{"formula": "O vacancy near the interface of SiO2 on polar 4H-SiC surfaces", "case": "5.2 Å into the amorphous SiO2 from interface 1, the Si face, (0001), of 4H-SiC against SiO2, total charge +1, reaction: Si-H-Si → Si-Si + H on a nearby anion", "xc": "r²SCAN + harmonic transition-state theory", "remark": "one path at one site in one model; the products have a lower arrangement; only H's modes are counted; no tunnelling; not checked against measurements", "KIE (k_H/k_D) of the reverse reaction at 125 °C": 4.6, "KIE (k_H/k_D) of the reverse reaction at 400 °C": 2.6}